monoclinic MgErNaCl6 (space group #9) was studied in r²SCAN+rVV10 (remark: 4f moments left out), where its net magnetization equals 0.00 μB per atom.

Within RPBE, the (001) surface of CoRh3P2 (space group P-4m2) is found to have a nitrogen adsorption energy calculated with the RPBE functional of -0.27 eV, an oxygen adsorption energy calculated with the RPBE functional of 0.52 eV and a ΔE_N* − ΔE_O* (RPBE) of -0.80 eV.

Within RPBE, a rhombohedral Cd2Hg2Np(0001) slab (space group #166) is found to have a hydrogen adsorption energy calculated with the RPBE functional of 0.26 eV, a *CO adsorption energy ΔE from RPBE of -0.69 eV and a ΔE_H* − ΔE_CO* from RPBE of 0.94 eV.

Within r2SCAN meta-GGA, Al2O3: α-Al2O3 with 1 N added and 3 O removed, in charge state +1, structure 61c7df is found to have a total energy change from the initial state of -0.18 eV.

tetragonal CaLiH3 (space group #140) was studied in r2SCAN meta-GGA, where its ΔEf equals -0.56 eV/atom.

Within r²SCAN-D4, Zn-MOF-74 with Ni substituted at 1 of the six metal sites and H on the linker rings is found to have a −ΔE_ads(PH3) of 88.9 kJ mol⁻¹, a −ΔE_ads(CO2) of 43.9 kJ mol⁻¹, a diameter of the largest included sphere (Di) of 11.4 Å and a pore-limiting diameter (PLD) of 11 Å.

a 2:1 mixed CH3/SiH3 monolayer on −1% strained Ge(111) was studied in r²SCAN, where its surface ionization potential equals 3.85 eV.

Within r²SCAN+rVV10, the (010) surface of KSiN2H (space group Pca21) is found to have a specific surface energy of 0.27 J m⁻².

Within r2SCAN meta-GGA, a tetragonal MgPrGe(110) slab (space group #129) is found to have a specific surface energy of 0.99 J m⁻².

Within r2SCAN meta-GGA, tetragonal AgRbH2 (space group #122) is found to have a volume per atom of 17.5 Å³/atom.

Within RPBE, Pd3Cu/Ir(111) under +2% strain is found to have a normalized first moment of the d-projected DOS of -2.08 eV, a min. ΔEex with the 2nd layer of 0.92 eV and an upward shift of OH from the scaling line of -0.12 eV.

Within r²SCAN+rVV10, monoclinic BeRaSe2 (space group #14) is found to have a density of 6.05 g cm⁻³, an E_compound − E_competing phases of 46 meV per atom and an atomization energy per atom of 4.29 eV/atom.